DFT results

Compound & Functional & Remark & Result \\
\hline
Rh(CO)$_4$* dissociation into Rh(CO)$_3$* and CO* on Rh(111) & harmonic transition-state theory on rev-vdW-DF2 & this method missed its lab check on barriers; no saddle, as the path falls straight to the products & log10 of the reverse rate constant in s⁻¹ at 300 °C, per site at unit coverages 7.7 \\
gas-phase dissociation Mo(iPrCp)H2 → Mo(iPrCp)H + H & r²SCAN-D4//ωB97X-D3(BJ) & not checked against measurements; a ground state's spin is unsure & BDE(0 K) 2.83 eV \\